We ran HISS on Y₄CoAg (space group #15) and found that its calculated band gap E_g is 0.00 eV.
When USbSe (space group #129) is calculated with DFT (PBEsol), the calculated band gap E_g is 0.00 eV.
We ran HSE06 hybrid DFT on AuO (110) (space group #88) (film thickness 12.0 Å) and found that its calculated band gap E_g is 0.00 eV.
When ilmenite-type NiTiO₃ (112̄0) (film thickness 10.0 Å) is calculated with HISS (remark: not the ground state), the calculated band gap E_g is 4.45 eV.
When CoPt₂ (space group #63) is calculated with r2SCAN-L, the calculated band gap E_g is 0.00 eV.
When a (110)-oriented slab of IrRh₄ (t_film ≈ 8 Å, surface ∥ parent {210}_cubic, outermost Rh → Cu) is calculated with HSE06 hybrid DFT, the calculated band gap E_g is 0.00 eV.
We ran HSE06 hybrid DFT on MnNi₃Te₃Se (space group #160) and found that its calculated band gap E_g is 0.00 eV.
We ran r2SCAN meta-GGA on Mg₄PdBi (space group #15) and found that its calculated band gap E_g is 0.00 eV.